Simulation summary

crystal  space group  case  theory  remark  surface energy σ [J m⁻²]
(001) orthorhombic MnP surface  Pnma, #62  5.8-Å-thick slab  r2SCAN  doubtful: it includes the strain energy of another functional's geometry  1.6